DFT results

## HfTa2Nb2N5 in Amm2
r²SCAN+D3(BJ)-ATM results
remark: doubtful: it includes the strain energy of another functional's geometry
enthalpy of formation: -1.29 eV per atom

## Fe5Co3Pt2 in P4/mmm, -3% (001) biaxial strain
DFT-PBEsol results
out-of-plane strain ε_⊥ for the (001) orientation: 4.139 %

## Na4RuIrO6 in C2
DFT-PBE results
mean atomic volume: 11.6 Å^3/atom

## SnCdO2 in P4mm
DFT (LDA) results
mean atomic volume: 15.9 Å^3/atom

## FePtGeSi in P2_1
DFT-PBE results
remark: doubtful
enthalpy of formation: -0.26 eV per atom

## PbGeHf2O6 in P4/mmm
DFT-PBEsol results
mean atomic volume: 13.7 Å^3/atom

## Cs2Ag2Br5I in Fmm2
DFT-PBE results
D_calc: 4.553 g/cm^3
cell parameter a: 11.52 Å
cell parameter along the b axis: 11.54 Å
c lattice constant: 11.06 Å

## V2WMoS8 in Pmm2, +1.5% (010) biaxial strain
DFT (LDA) results
remark: doubtful
DOS within ~0.4 eV of E_F: 0.456 states/eV per atom

## MgLaScO4 in I4mm
SCAN results
remark: doubtful
hole eff. mass (directional harmonic avg.): 2.873 m0

## Sr2ZrTiO6 in P4/mmm
hybrid DFT (HSE06) results
calculated energy gap: 3.24 eV

## RbCrW2O8 in P-3m1
DFT (r2SCAN) results
net magnetic moment μ: 0.25 μB per atom

## MoSi2-type Au2Al in I4/mmm
SevenNet-0 (machine-learned potential) results
mean atomic volume: 16.9 Å^3/atom

## LaNiGa2 in Cmmm, under 12 GPa pressure
DFT (r2SCAN) results
mean atomic volume: 17.7 Å^3/atom

## FeTaSe4, nanosheet
DFT (r2SCAN) results
work function: 5.01 eV

## LaAgO2 in R-3m
MACE-MPA-0 (machine-learned potential) results
enthalpy of formation: -2.36 eV per atom

## PtCu3Al8 in C2
DFT-PBE results
average of the 10 shortest interatomic distances from the Pt site: 2.604 Å